First-principles data

InGa4P2Sb3 (I-4m2) by r2SCAN => elastic constant C33 96.74 GPa, elastic constant C44 43.00 GPa, Poisson's ratio from the Hill-averaged bulk and shear moduli 0.253, Vickers hardness predicted by an empirical model 5.482 GPa, speed of sound (longitudinal, polycrystalline) 4.609 km/s, v_t (polycrystal) 2.651 km/s
AgCdLaP2 (P3m1, #156) by PBEsol => calculated minimum vertical band gap 0.915 eV